Calculated properties

Within DD-PBE0 on HSE06 geometries, a Se_{N} center in β-N₄Si₃ (charge -2, spin 1/2, on the N site with 3 Si at a mean 1.74 Å, about C1 symmetry, nucleus: Si with 3 N at 1.78 to 1.85 Å and 1 Si at 2.45 Å, 3.03 Å from the atom with the most spin) (remark: this charge is never the stable one; the isotropic part lacks core polarization) is found to have an isotropic ²⁹Si hyperfine coupling a of 20.1 MHz and an axial ²⁹Si hyperfine coupling b (A∥ = a + 2b) of -9.03 MHz.

Within PBE0-D3(BJ)//ωB97X-D3(BJ), the ligand-exchange pathway from BBr₃ + SiH₂Cl₂ to BHBr₂ + SiHBrCl₂ in the gas phase (remark: not checked against measurements) is found to have a reaction enthalpy at 298 K of -24.0 kJ/mol.

gaseous Al(EtCp)Me2 (name: (ethylcyclopentadienyl)dimethylaluminium) was studied in G0W0@ωB97X-D3(BJ)//ωB97X-D3(BJ) (remark: not checked against measurements), where its binding energy of occupied level 20 (counted from the highest, with levels of like energy grouped) equals 24.8 eV and its binding energy of occupied level 21 (counted from the highest, with levels of like energy grouped) equals 27.4 eV.

Within PW6B95-D3(BJ)//ωB97X-D3(BJ), the gas-phase insertion reaction of GeH₂ with AlCl₃ giving Al(GeH₂Cl)Cl₂ (remark: the same calculation in ωB97M-V missed its lab check on activation energies) is found to have a transition-state enthalpy at 298 K (relative to the separated reactants, singlet path, step 2 of 2) of -104.5 kJ/mol.

A Pd_{Cd} center in zinc-blende CdTe (No. 216) was studied in DFT-HSE06, where its distance from the Pd atom to its nearest neighbour, Te (charge +1) equals 2.66 Å, its displacement of the Pd atom from the lattice site (charge +1) equals 0.07 Å, its distance from the Pd atom to its nearest neighbour, Te (charge -1) equals 2.67 Å and its displacement of the Pd atom from the lattice site (charge -1) equals 0.01 Å.

Within DFT-r2SCAN, an O atom (bonded to 1 In, 1 Ga and 1 Zn; 2.04 Å from the defect) at interstitial H (charge +1; as a hydroxyl; nearest metals Zn at 2.3 Å, Ga at 2.4 Å, In at 2.6 Å, Ga at 3.0 Å and In at 3.0 Å) in In-Ga-Zn oxide (amorphous, 3:2:1 metal atomic ratio) (remark: not checked against measurements; a learned potential made the glass; without the cell's charged background, about 0.2 eV higher per unit of positive charge; with the core hole its sign may differ) is found to have an initial-state O 1s binding-energy shift (relative to its element's mean in the defect-free film) of -0.10 eV and an initial-state O 1s binding-energy shift (relative to the same atom without the defect) of 0.05 eV.

A nearest-neighbor Fᵢ–Sc_{Si} pair in 4H-CSi (No. 186) (4H polytype, charge -1, spin 1/2, on the quasi-cubic site of Si, about C1 symmetry, nucleus: Si with 1 F at 1.88 Å and 4 C at 1.89 to 1.97 Å, 1.92 Å from the atom with the most spin) was studied in DD-PBE0 on HSE06 geometries (remark: this charge is never the stable one; the isotropic part lacks core polarization), where its isotropic ²⁹Si hyperfine coupling a equals 24.7 MHz and its axial ²⁹Si hyperfine coupling b (A∥ = a + 2b) equals -0.60 MHz.

A nearest-neighbor In_{Si}–In_{Si} pair in Si-I (most stable geometry for each charge state) was studied in DD-r²SCAN, where its transition level above valence band (0/-1) equals 0.74 eV, its pressure coefficient of the transition level's height above the valence band (0/-1) equals -2 meV/GPa and its pressure coefficient of the transition level's depth below the conduction band (0/-1) equals -15 meV/GPa.